Simulation summary

Q: What does r2SCAN+rVV10 give for orthorhombic UO₂Cl₂ in Pnma?
A: The density ρ is 5.47 g/cm3, the formation energy with respect to competing phases is -82 meV atom⁻¹ and the cohesive energy is 5.51 eV per atom.
As measured, it has a density of 5.4 g/cm³.